orthorhombic CuAuIn2S4 (Fmm2, No. 42) by DFT (r2SCAN) → √⟨u²⟩ per Cartesian component for Cu at 298 K 0.142 Å, √⟨u²⟩ per Cartesian component for Au at 298 K 0.136 Å, √⟨u²⟩ per Cartesian component for In at 298 K 0.116 Å, √⟨u²⟩ per Cartesian component for S at 298 K 0.113 Å
CdSnAsP (Cc) by r2SCAN+rVV10 → √⟨u²⟩ per Cartesian component for Cd at 298 K 0.127 Å, √⟨u²⟩ per Cartesian component for Sn at 298 K 0.101 Å, √⟨u²⟩ per Cartesian component for As at 298 K 0.105 Å, √⟨u²⟩ per Cartesian component for P at 298 K 0.103 Å
monoclinic Al3AsSe3 (Cm, No. 8) by r2SCAN+rVV10 → √⟨u²⟩ per Cartesian component for Al at 298 K 0.100 Å, √⟨u²⟩ per Cartesian component for As at 298 K 0.091 Å, √⟨u²⟩ per Cartesian component for Se at 298 K 0.105 Å
rhombohedral Cd4ZnSe5 (R3m, No. 160) by r2SCAN+rVV10 → √⟨u²⟩ per Cartesian component for Cd at 298 K 0.154 Å, √⟨u²⟩ per Cartesian component for Zn at 298 K 0.132 Å, √⟨u²⟩ per Cartesian component for Se at 298 K 0.132 Å
monoclinic sodium hexatitanate (C2/m, No. 12) by DFT (r2SCAN) → √⟨u²⟩ per Cartesian component for Na at 298 K 0.213 Å, √⟨u²⟩ per Cartesian component for Ti at 298 K 0.068 Å, √⟨u²⟩ per Cartesian component for O at 298 K 0.090 Å
triclinic AgV2O6 (P-1, No. 2) by DFT (r2SCAN) → √⟨u²⟩ per Cartesian component for Ag at 298 K 0.081 Å, √⟨u²⟩ per Cartesian component for V at 298 K 0.069 Å, √⟨u²⟩ per Cartesian component for O at 298 K 0.090 Å
rhombohedral Bi2MgSnO6 (R3, No. 146) by DFT (r2SCAN) → √⟨u²⟩ per Cartesian component for Bi at 298 K 0.082 Å, √⟨u²⟩ per Cartesian component for Mg at 298 K 0.079 Å, √⟨u²⟩ per Cartesian component for Sn at 298 K 0.066 Å, √⟨u²⟩ per Cartesian component for O at 298 K 0.088 Å
kuksite (Pb3Zn3(TeO6)(PO4)2) by DFT (r2SCAN) → √⟨u²⟩ per Cartesian component for Pb at 298 K 0.110 Å, √⟨u²⟩ per Cartesian component for Zn at 298 K 0.090 Å, √⟨u²⟩ per Cartesian component for P at 298 K 0.083 Å, √⟨u²⟩ per Cartesian component for Te at 298 K 0.074 Å, √⟨u²⟩ per Cartesian component for O at 298 K 0.117 Å